DFT results

* Fe6CoPt [P4/mmm], +1% biaxial strain in the (001) plane, other dimensions held: PBEsol (remark: doubtful) energy difference ΔE with respect to the unstrained lattice 2.926 meV per atom
* SeI2 [P4_2/mnm]: rev-vdW-DF2 volume 41 Å3/atom